Computed values

InMe3 adsorbed on Ir(111), with a quarter layer of O in fcc hollows (2×2), coverage 0.98 × 10¹⁴ cm⁻², molecular state
functional: rev-vdW-DF2
remark: at best metastable, as a reacted form is lower in r2SCAN+rVV10
shortest bond from adsorbate In to surface Ir: 3.17 Å